First-principles data

With r2SCAN, we obtain for Li2(SH)(SeH) in Pm an E_f of -0.80 eV/atom.
With r2SCAN, we obtain for ScZn5 in P6/mmm an E_f of -0.26 eV/atom.